formula, space group, functional, result
PtZn3, Pmm2, r²SCAN, "near-Fermi-level density of states (DOS, window half-width ≈ 0.2 eV) 0.297 states/eV per atom; avg. Fermi velocity v_F 9.197 10⁵ m/s; orientationally averaged unscreened plasma frequency 7.369 eV; ρ × λ (directional average) 9.622 10⁻¹⁶ Ω m²"
Tl₂Ga₂S₃Te, "P3m1, trigonal", GW (G0W0 from PBE), theoretical VBM–CBM gap 0.37 eV